Task: estimate the r²SCAN result for AgIrTi₄ (space group P4/mmm).
Answer: shortest Ti–Ir bond length 2.68 angstrom, shortest Ti–Ti distance 2.79 angstrom and shortest Ti–Ag bond length 2.90 angstrom

Task: estimate the r2SCAN+U result for FeCa₅O₆ (space group C2/m).
Answer: shortest Fe–O bond length 2.16 angstrom and shortest Ca–O bond length 2.33 angstrom

Q: What does r²SCAN give for Hf3NiAl3Ge2 (space group P-62m)?
A: The shortest Ni–Al bond length is 2.47 angstrom, the shortest Al–Ge bond length is 2.63 angstrom and the shortest Hf–Ni bond length is 2.63 angstrom.

Q: What does r²SCAN give for Pt₁₀YLa (space group Pmmm)?
A: The shortest Pt–Pt distance is 2.66 angstrom, the shortest Y–Pt bond length is 3.05 angstrom and the shortest La–Pt bond length is 3.12 angstrom.

Task: estimate the r²SCAN result for AlScAg₂O₄ (space group P3̄m1).
Answer: shortest Al–O bond length 1.98 angstrom, shortest Sc–O bond length 2.07 angstrom and shortest Ag–O bond length 2.08 angstrom

Q: What does r²SCAN give for RaB₄S₇ (space group Pmn2₁)?
A: The shortest B–S bond length is 1.88 angstrom and the shortest Ra–S bond length is 3.28 angstrom.

Task: estimate the r2SCAN+rVV10 result for ZrLiKSe₃ (space group P2₁/m).
Answer: shortest Li–Se bond length 2.48 angstrom, shortest Zr–Se bond length 2.60 angstrom and shortest K–Se bond length 3.28 angstrom

Q: What does r2SCAN+rVV10 give for BaAs₃ (space group P2₁/c)?
A: The shortest As–As distance is 2.42 angstrom and the shortest Ba–As bond length is 3.38 angstrom.

Task: estimate the r²SCAN result for CuTiZr (space group I4mm).
Answer: shortest Ti–Cu bond length 2.62 angstrom and shortest Zr–Cu bond length 2.93 angstrom

Q: What does r²SCAN give for CdPd₂P₂O₈ (space group Fddd)?
A: The shortest P–O bond length is 1.54 angstrom, the shortest Pd–O bond length is 2.01 angstrom and the shortest Cd–O bond length is 2.33 angstrom.

Task: estimate the r²SCAN result for Ti6CBi (space group R-3m).
Answer: shortest Ti–C bond length 2.08 angstrom and shortest Ti–Bi bond length 2.90 angstrom

Task: estimate the r²SCAN result for InCu₆NaO₈ (space group Pm3̄).
Answer: shortest Cu–O bond length 1.95 angstrom, shortest In–O bond length 2.30 angstrom and shortest Na–O bond length 2.46 angstrom